* ordered In0.5Ga0.5P (P3m1, no. 156), at 0.5 GPa: SCAN calculated bandgap 1.05 eV [measured: In0.5Ga0.5P (phase not stated) at ambient pressure: band gap 1.8 eV]
* BrClH2Na4O2 (Pm, no. 6), -1% uniaxial strain along [010]: HSE06 (remark: without LO-TO splitting) highest-frequency Γ mode without LO–TO splitting 3824 cm^-1
* GeIrLa (P63/mmc, no. 194): HSE06 calculated bandgap 0.00 eV [measured: GeIrLa (tI12 (LaPtSi), I41md): band gap 0 eV (a metal, no gap)]
* MoN (molybdenum mononitride) (P63/mmc, no. 194), -2.4% biaxial strain in the (11-20) plane: HSE06 density of states within about 0.2 eV of the Fermi energy 0.287 states/eV per atom, elastic strain energy 31.32 meV/atom, average in-plane normal stress (+ tensile, − compressive) -21.48 GPa
* InSn (P4/mmm), -1% uniaxial strain along [100]: PBEsol (remark: doubtful: the k-mesh, or the interpolation on it, may be too coarse) volume 26.0 A^3/atom
* PdAgZn2 (Fm-3m): PET-OMAD-S (machine-learned potential) bulk modulus B_0 131 GPa
* Pb4S2SeTe (I-4m2, no. 119): HISS calculated bandgap 0.59 eV
* Ta2PtCu3 (R-3m): HSEsol volume 13.9 A^3/atom
* ordered ZnS0.8Te0.2 (R3m, no. 160): SevenNet-0+D3(BJ) (machine-learned potential) wavenumber of the lowest-lying optical phonon at the Brillouin zone centre (negative if imaginary) 29.29 cm^-1
* HfPtSi (Pnma, no. 62): r²SCAN enthalpy of formation -1.17 eV per atom
* GaSbSn (P-3m1, no. 164), +3% uniaxial strain along [1-100], other dimensions held: OFR2 density of states within about 0.2 eV of the Fermi energy 0.033 states/eV per atom, elastic strain energy 6.654 meV/atom, σ (uniaxial, tension positive) 2.358 GPa
* MoNbRuTi (F-43m, no. 216): BEEF-vdW density of states within about 0.2 eV of the Fermi energy 0.807 states/eV per atom, avg. Fermi velocity v_F 3.940 10⁵ m/s
* C2ClFLa2N4 (Pm, no. 6): PBEsol (remark: doubtful: two programs disagree under PBEsol) reciprocal of the direction-averaged inverse hole effective mass 3.492 m₀
* MgScPdZn (Imm2): LDA density of states within about 0.4 eV of the Fermi energy 0.602 states/eV per atom
* AlBa2SiZn2 (P-6m2, no. 187), on the lattice of Ba2Zn2SiSn: r²SCAN basal-plane ρ_e-ph at 300 K 44.91 μΩ-cm, c-axis ρ_e-ph at 300 K 1589 μΩ-cm, e-ph coupling constant 0.437, mean free path of electrons at 300 K 3.911 nm
* MoN2 (molybdenum dinitride) (P-6m2, no. 187), -3% biaxial strain in the (0001) plane: PBEsol wavenumber of the lowest-lying optical phonon at the Brillouin zone centre (negative if imaginary) 598.7 cm^-1, mean phonon thermal conductivity κ_ph at a temperature of 300 K 206.2 W m⁻¹ K⁻¹, lattice thermal conductivity perpendicular to the c axis at 300 K 183.5 W m⁻¹ K⁻¹, lattice thermal conductivity (κ_xx + κ_yy + κ_zz)/3 at 300 K with one isotope per element 292.2 W m⁻¹ K⁻¹
* Ca6SSe3Te2 (C2/m, no. 12): r²SCAN reciprocal of the direction-averaged inverse hole effective mass 0.422 m₀
* TaRhPdAg (Pmmm): HSE06 volume 15.5 A^3/atom
* TiSiC2 (R3m), +1% biaxial strain in the (0001) plane: LDA volume 11.4 A^3/atom
* Ga2PbS2Se2 (Cccm, no. 66): PBEsol enthalpy of formation -0.63 eV per atom
* Ir2ZnSi (P4/mmm): rev-vdW-DF2 volume 13.6 A^3/atom
* Cd2Hg2S3Te (Pc, no. 7): PBEsol+D3(BJ) reciprocal of the direction-averaged inverse hole effective mass 0.136 m₀, formation energy referenced to the Pmn21 phases of Hg4S3Te and Cd4S3Te 3.944 meV/atom
* Ge2MgO6Zn (R3, no. 146): LDA bulk modulus B_0 199 GPa
* AlAsGa2P2 (Cm, no. 8): PBEsol calculated bandgap 1.28 eV
* Mo6Ta2TiZr (Amm2, no. 38), -1.5% biaxial strain in the (001) plane, other dimensions held: r²SCAN average nearest-neighbour interatomic distance 2.707 Å, smallest first-neighbour distance of molybdenum 2.643 Å, maximum first-shell bond length around molybdenum 3.250 Å
* AgHf2Mo (P4/mmm, no. 123): PET-MAD-S 1.6 (machine-learned potential) polycrystalline shear modulus in the Voigt-Reuss-Hill approximation 53.52 GPa, Young's modulus E in the Hill approximation 140.3 GPa, c11 195.4 GPa, c12 109.7 GPa, c13 84.08 GPa, c33 175.1 GPa
* S2SbY3 (Immm, no. 71): r²SCAN+D3(BJ) calculated bandgap 0.00 eV
* Ba4As2HBr (R-3m), -1.5% biaxial strain in the (0001) plane: HSE06 wavenumber of the lowest-lying optical phonon at the Brillouin zone centre (negative if imaginary) 27.43 cm^-1
* Cl5Cs2KOZr (I4mm, no. 107): HSE06 (remark: without LO-TO splitting) highest-frequency Γ mode without LO–TO splitting 846 cm^-1
* BiNbO4 (bismuth niobate) (C2, no. 5): vdW-DF2 lowest photon energy hν with α ≥ 10 μm⁻¹ 3.671 eV, optical reflectivity at a wavelength of 589 nm 18.68 %, real part of the complex refractive index at 589 nm 2.523, extinction coefficient at 589 nm 0.000, real part of the complex refractive index at 193 nm 1.996, extinction coefficient at 193 nm 1.592
* Ge2MgO6Ru (C2/m, no. 12), on the lattice of MgRuPb2O6: PBEsol+DMFT max. long-lived d moment (PM state) 0.790 μB, largest instantaneous d-shell magnetic moment 1.675 μB
* AuPt2Zn3 (P4/mmm, no. 123), at 3 GPa: HISS (remark: without LO-TO splitting) highest-frequency Γ mode without LO–TO splitting 222 cm^-1